DFT results

clean (101) facet of anatase-phase TiO2, ordered monolayer of the phosphonic acid C7H9O3P (R-PO(OH)2 → RPO3H* + H*, R = benzyl, H* on a surface anion), coverage 2.58 molecules nm⁻², 1 per surface cell by rev-vdW-DF2 (remark: protons moved, so the layer isn't quite the equation's product) → avg. no. of bonds to substrate 2 per molecule, average O(molecule)–Ti(surface) bond distance 1.93 angstrom
α-cristobalite SiO2(101) with 4.9 single silanols per nm², O atom (in C4H12NO3Si; bonded to O and C; accepting an H bond from O) of the adsorbed product of the step O-SiH2(NEt2)* + O3 → O-SiH2(NEtCHMe-OOOH)* (earlier: SiH2(NEt2)2 binds at O-H and loses NEt2 as HNEt2), coverage 0.61 per nm² by HSE06 ΔSCF on r2SCAN+rVV10 geometries (remark: not checked against measurements; the product may have lower forms; less sure, as electrons probably drifted into a level that the hole pulls down) → ΔBE(O 1s) vs. O bonded to O in O3(g) -2.53 eV
zinc-blende SiGe (F-43m), Au on Si's site, an ordered alloy, charge 0, spin 1/2, about Cs symmetry, nucleus: Si with 4 Ge at 2.40 to 2.42 Å, 4.5 Å from the atom with the most spin, mean of 2 alike by PBEsol on HSE06 geometries (remark: not the lowest state that a search found; the ground state is unsure; sensitive to the k-mesh) → Voronoi spin population of the atom 0.014 electrons
reconstructed bare monoclinic HfO2(001) with O then replaced by 2 Cl at 5.7 per nm², recoil ejection of HfCl2 from the surface, kick along the outward surface normal applied to HfCl2 as a unit, 1 Hf-O and 2 Hf-Cl surface bonds, Hf 1.98 Å beneath the topmost atom, 1.06 nm² supercell, T = 0 K by PBEsol on r2SCAN geometries (remark: not checked against measurements) → E_removal (neutral HfCl2 to infinite separation, unrelaxed) 11.29 eV
Ge(100)-(2×1) with coadsorbed SH and H (one pair per dimer, all SH along one edge of the dimer row), band of the S-H stretch of SH bonded to Ge (one mode per cell) at the reacting site before the step S-H* + SiMe3(NMe2) → S-SiMe3* + HNMe2, 1.3 nm² per periodic cell by rev-vdW-DF2 (remark: not checked against measurements) → absolute IR intensity A per cell (E-field perpendicular to the surface) 0.0 km/mol
amorphous HfO2 on amorphous In2O3, O vacancy with 2 La in place of 2 Hf beside it (charge +2; 1.5 Å into the amorphous HfO2 from the interface; nearest its centre are La at 1.7 Å, La at 1.7 Å and O at 2.1 Å) in a stack by PBEsol on HSE06 geometries (remark: atoms' shifts narrowly missed their lab check; one small model of the interface; includes a wider rearrangement of the stack) → initial-state contribution to the defect-induced O 1s binding-energy shift ΔE_B of an individual atom 3.8 Å from the defect center (algebraically lower of 2 distinct shifts at that distance) -0.09 eV, defect-induced initial-state O 1s binding-energy shift for one atom 3.8 Å from the defect center (higher-valued of 2 site types at that distance) 0.32 eV, initial-state In 3d XPS shift produced by the defect at a single atomic site 3.8 Å from its center 0.54 eV, initial-state O 1s XPS shift produced by the defect at a single atomic site 3.9 Å from its center 2.80 eV, initial-state Hf 4f XPS shift produced by the defect at a single atomic site 3.9 Å from its center 0.73 eV, initial-state Hf 4f XPS shift produced by the defect at a single atomic site 4.0 Å from its center -0.05 eV
the reaction Rh(C2H4)2(Cp)* → Rh(cyclo[CCHCHCHCH])(C2H4)2* + H* on Rh(111) precovered with 7.6 CO per nm², 1.57 nm² cell by r2SCAN+rVV10//rev-vdW-DF2 (remark: the same calculation in rev-vdW-DF2 missed its lab check on clean surfaces' barriers; any barrier to entering the layer is left out; the slab's lower magnetic state isn't used) → E_TS − E(gas-phase reactant) -1.64 eV
SiH2CH3 adsorbed on Ni/Si-terminated NiSi(111) precovered with 1.9 (EtCp) per nm², 1.54 nm² cell by RPBE//rev-vdW-DF2 (remark: the same calculation in rev-vdW-DF2 missed its lab check on clean surfaces) → formation energy E_f with respect to gaseous CH4, SiH4 and H2 -0.06 eV
sapphire (alumina), Bi-on-Al substitution, spin state with total moment 0 μB for defect charge +2 and 1 μB for defect charge +1 by DFT (r2SCAN) → mass-weighted structural difference ΔQ = (Σ m_i ΔR_i²)^½ between charge states +2 and +1 2.56 amu^½ Å, ΔR_max between charge states +2 and +1 0.14 angstrom
Mo(110)/a-Al2O3/Mo(110) (+6.2 O/nm²), La on Al's site (2.4 Å into the amorphous Al2O3 from the electrode's outer plane; nearest its centre are La at 0.0 Å, O at 2.2 Å and O at 2.3 Å) in a stack by PBEsol on r2SCAN geometries (remark: atoms' shifts narrowly missed their lab check; one small model of the interface; the stack has a lower, rebuilt form) → initial-state O 1s XPS shift produced by the defect at a single atomic site 2.2 Å from its center -0.16 eV, initial-state ΔBE(O 1s) due to the defect (avg. of 2 atoms, 2.3 Å from defect center) -0.33 eV, initial-state O 1s XPS shift produced by the defect at a single atomic site 2.4 Å from its center -0.04 eV, initial-state O 1s XPS shift produced by the defect at a single atomic site 2.6 Å from its center 0.00 eV, initial-state Mo 3d XPS shift produced by the defect at a single atomic site 3.0 Å from its center -0.17 eV, initial-state O 1s XPS shift produced by the defect at a single atomic site 3.1 Å from its center -0.05 eV
aqueous [Ga(C7H6N2)(OH)(H2O)4]²⁺, octahedral, singlet, ligand bound by 1 ring N, protonated at ring N; ligand, in any protonation state: benzimidazole by ωB97M-V/SMD//B3LYP-D4 with 12 explicit outer waters → total IAO charge of the explicit outer hydration shell 0.47 e
diffusion of the pair of substitutional Zr and a vacancy on Al sites in bulk L12 Al3Sc by DFT (PBEsol) (remark: not checked against measurements) → migration energy 1.06 eV